Compound & Symmetry & System & Theory & Remark & Surface energy σ [J/m²] \\
\hline
monoclinic PdV₅ & No. 12 & (1 1 0)-oriented surface, 11.4-Å-thick slab & HSE06 & doubtful: it includes the strain energy of another functional's geometry & 2.61 \\
tetragonal CuBa₂Ge₂O₇ & No. 113 & (1 0 0)-oriented surface, 8.5-Å-thick slab & r2SCAN & - & 1.51 \\
cubic SnAuSb & No. 198 & (0 0 1)-oriented surface, 13.3-Å-thick slab & r²SCAN+SOC & doubtful: it includes the strain energy of another functional's geometry & 0.45 \\
tetragonal SnFe₂U₂ & No. 127 & (1 0 0)-oriented surface, 3.6-Å-thick slab & LDA & doubtful: it includes the strain energy of another functional's geometry & 2.02 \\